DFT results

| Formula | Symmetry | System | Theory | Remark | Result |
|---|---|---|---|---|---|
| BaCaTi2O6 | Amm2 | ε_biax = -1.5% in the (001) plane | rigid-ion Morse (force field) | doubtful | E_strained − E_unstrained 6.215 meV/atom; average in-plane stress (tensile positive) -5.615 GPa |
| rutile SnO2 | P42/mnm | +2% biaxial strain in (110), no Poisson relaxation | PBEsol | - | E_strained − E_unstrained 14.96 meV/atom; average in-plane stress (tensile positive) 9.711 GPa |
| MgSiN2 | P3m1 | +1% biaxial strain in the (0001) plane | SevenNet-l3i5 (machine-learned potential) | - | E_strained − E_unstrained 2.702 meV/atom; average in-plane stress (tensile positive) 3.793 GPa |
| Li2TaNbO6 | R3 | ε_biax = +2.4% in the (0001) plane | PET-OMAD-S (machine-learned potential) | - | E_strained − E_unstrained 7.668 meV/atom; average in-plane stress (tensile positive) 4.625 GPa |
| HfZrN2 | P-6m2 | -2.25% uniaxial strain along [1-100] | PET-OMAD-S (machine-learned potential) | - | E_strained − E_unstrained 7.265 meV/atom; uniaxial stress (tension positive) -8.922 GPa |
| ZrGe2SiO8 | C2 | +3% biaxial strain in (001), no Poisson relaxation | SevenNet-l3i5 (machine-learned potential) | - | E_strained − E_unstrained 2.698 meV/atom; average in-plane stress (tensile positive) 0.759 GPa |
| zinc blende BP | - | uniaxial strain ε = +1.5% along [111] | PBE | - | E_strained − E_unstrained 3.235 meV/atom; uniaxial stress (tension positive) 5.810 GPa |
| B2 CoFe | Pm-3m | ε_biax = -2.4% in the (001) plane | PET-OMat-S (machine-learned potential) | - | E_strained − E_unstrained 7.557 meV/atom; average in-plane stress (tensile positive) -4.294 GPa |
| InGaAsSb | R3m | ε_biax = +1.5% in the (0001) plane | PBE | - | E_strained − E_unstrained 4.104 meV/atom; average in-plane stress (tensile positive) 1.484 GPa |
| SrHfCO | R3m | -2.4% biaxial strain in (0001), no Poisson relaxation | PET-OMat-S (machine-learned potential) | - | E_strained − E_unstrained 17.93 meV/atom; average in-plane stress (tensile positive) -8.393 GPa |
| CdZn3O4 | Cm | +3.6% biaxial strain in (001), no Poisson relaxation | PET-OMat-S (machine-learned potential) | - | E_strained − E_unstrained 25.61 meV/atom; average in-plane stress (tensile positive) 7.828 GPa |
| CdZnTe2 | R3m | sheared by +1.2% between the [1-100] and [0001] axes | PBEsol | - | E_strained − E_unstrained 0.220 meV/atom; shear component of the stress tensor 0.188 GPa |
| GeSiO4 | P21/c | uniaxial strain ε = -0.5% along [010] | PET-OMAD-S (machine-learned potential) | - | E_strained − E_unstrained 0.155 meV/atom; uniaxial stress (tension positive) -1.199 GPa |
| Si4GeC3 | P-43m | ε_biax = -2% in the (110) plane | SevenNet-0 (machine-learned potential) | - | E_strained − E_unstrained 7.531 meV/atom; average in-plane stress (tensile positive) -4.779 GPa |
| BaZn2As2 | Pnma | uniaxial strain ε = -3% along [100] | PET-OMAD-S+D3(BJ) (machine-learned potential) | - | E_strained − E_unstrained 3.671 meV/atom; uniaxial stress (tension positive) -1.778 GPa |
| SiO2 | C2221 | uniaxial strain ε = +2% along [001] | LAK | - | E_strained − E_unstrained 0.443 meV/atom; uniaxial stress (tension positive) 1.072 GPa |
| MgAl2SnO6 | P-3m1 | ε_biax = -3% in the (0001) plane | PBE+D3(BJ) | - | E_strained − E_unstrained 23.26 meV/atom; average in-plane stress (tensile positive) -11.34 GPa |
| TiSiO4 | P63mc | ε_biax = -0.5% in the (0001) plane | MACE-MPA-0+D3(BJ) (machine-learned potential) | - | E_strained − E_unstrained 0.473 meV/atom; average in-plane stress (tensile positive) -0.727 GPa |
| Sn3SiO8 | Cmmm | +3% biaxial strain in (100), no Poisson relaxation | MACE-MPA-0 (machine-learned potential) | - | E_strained − E_unstrained 29.22 meV/atom; average in-plane stress (tensile positive) 12.93 GPa |
| InTl2GaSe4 | P2/m | +1.5% biaxial strain in the (001) plane | PET-OMAD-S (machine-learned potential) | - | E_strained − E_unstrained 2.948 meV/atom; average in-plane stress (tensile positive) 1.236 GPa |
| Sn3Ge2Si | Cm | uniaxial strain ε = -3.6% along [100] | GFN1-xTB (tight binding) | - | E_strained − E_unstrained 8.147 meV/atom; uniaxial stress (tension positive) -2.530 GPa |
| L10 NiCu | P4/mmm | ε_biax = +1.5% in the (100) plane | EAM (force field) | - | E_strained − E_unstrained 4.736 meV/atom; average in-plane stress (tensile positive) 4.310 GPa |
| Fe2PtNi | Cmmm | -3% biaxial strain in (010), no Poisson relaxation | MACE-MPA-0 (machine-learned potential) | - | E_strained − E_unstrained 32.45 meV/atom; average in-plane stress (tensile positive) -14.53 GPa |
| PbZrO3 | Amm2 | ε_biax = +1.5% in the (100) plane | PBE | - | E_strained − E_unstrained 4.241 meV/atom; average in-plane stress (tensile positive) 2.870 GPa |
| In2PAs | P-4m2 | +2% biaxial strain in the (100) plane, other dimensions held | GFN1-xTB (tight binding) | - | E_strained − E_unstrained 8.786 meV/atom; average in-plane stress (tensile positive) 2.470 GPa |
| trigonal GeSb4Te7 | - | ε_biax = +2.4% in the (0001) plane | r²SCAN+rVV10 | - | E_strained − E_unstrained 8.521 meV/atom; average in-plane stress (tensile positive) 1.749 GPa |
| Ta3V7Ge6 | P-62m | +3% biaxial strain in the (10-10) plane | SevenNet-0 (machine-learned potential) | - | E_strained − E_unstrained 18.11 meV/atom; average in-plane stress (tensile positive) 6.236 GPa |
| RbRu2Ge2 | Fddd | ε_biax = -2% in the (100) plane | PBE | - | E_strained − E_unstrained 6.495 meV/atom; average in-plane stress (tensile positive) -2.293 GPa |
| MoTeSe | R3m | +2% biaxial strain in the (0001) plane | r²SCAN+rVV10 | - | E_strained − E_unstrained 10.02 meV/atom; average in-plane stress (tensile positive) 3.421 GPa |
| epsilon-FeSi | P213 | uniaxial strain ε = -2% along [001] | SevenNet-0 (machine-learned potential) | - | E_strained − E_unstrained 2.010 meV/atom; uniaxial stress (tension positive) -3.012 GPa |
| Ge5SiN8 | Pm | ε_biax = -1% in the (100) plane | PET-OMAD-S (machine-learned potential) | - | E_strained − E_unstrained 2.625 meV/atom; average in-plane stress (tensile positive) -3.509 GPa |
| 4H-Ge | P63/mmc | ε_biax = -1.5% in the (0001) plane | Tersoff (force field) | - | E_strained − E_unstrained 6.018 meV/atom; average in-plane stress (tensile positive) -2.910 GPa |